Calculated properties

## Ir10Au22Be15 (P2/m)
DFT (r2SCAN) results
theoretical density: 16.27 g cm⁻³
decomposition energy (negative if stable): 9 meV per atom
cohesive energy per atom: 4.65 eV/atom
DOS at the Fermi level: 0.21 per eV per atom

## CdCl2 (Pnnm)
r²SCAN+rVV10 results
theoretical density: 4.17 g cm⁻³
cohesive energy per atom: 2.73 eV/atom
lab value: CdCl2 (C19, R-3m): density = 4.047 g/cm³; CdCl2 (R-3m): cohesive energy = 2.53 eV per atom

## Ta2NbW2Re4 (I4/mmm)
DFT (r2SCAN) results
theoretical density: 18.08 g cm⁻³
decomposition energy (negative if stable): 45 meV per atom
cohesive energy per atom: 7.87 eV/atom
DOS at the Fermi level: 0.56 per eV per atom

## Nb10S16F3 (P3m1)
r²SCAN+rVV10 results
theoretical density: 4.69 g cm⁻³
decomposition energy (negative if stable): 33 meV per atom
cohesive energy per atom: 5.67 eV/atom
DOS at the Fermi level: 0.18 per eV per atom

## Ta3S (P4/nmm), no spin
r²SCAN+rVV10 results
theoretical density: 13.85 g cm⁻³
cohesive energy per atom: 7.56 eV/atom
DOS at the Fermi level: 0.56 per eV per atom

## LaBiOS2 (P4/nmm)
r²SCAN+rVV10 results
theoretical density: 6.26 g cm⁻³
decomposition energy (negative if stable): -5 meV per atom
cohesive energy per atom: 5.12 eV/atom

## RhIr6 (R-3)
DFT (r2SCAN) results
theoretical density: 21.09 g cm⁻³
decomposition energy (negative if stable): -1 meV per atom
cohesive energy per atom: 6.90 eV/atom
DOS at the Fermi level: 0.93 per eV per atom

## ordered Zr2Se0.5S0.5 (P4mm)
DFT (r2SCAN) results
theoretical density: 6.33 g cm⁻³
decomposition energy (negative if stable): 87 meV per atom
cohesive energy per atom: 5.77 eV/atom
DOS at the Fermi level: 0.47 per eV per atom

## Ba2CaH6 (P-3m1)
r²SCAN+rVV10 results
theoretical density: 3.72 g cm⁻³
decomposition energy (negative if stable): 45 meV per atom
cohesive energy per atom: 2.92 eV/atom

## MgHf6N3S6 (Cmc21), no spin
DFT (r2SCAN) results
theoretical density: 8.23 g cm⁻³
cohesive energy per atom: 6.28 eV/atom
DOS at the Fermi level: 0.138 per eV per atom

## RbPaO3 (Pm-3m)
r²SCAN+rVV10 results
theoretical density: 7.26 g cm⁻³
cohesive energy per atom: 6.64 eV/atom

## SbO2(OH) (P-1)
r²SCAN+D4 results
theoretical density: 5.00 g cm⁻³
decomposition energy (negative if stable): 37 meV per atom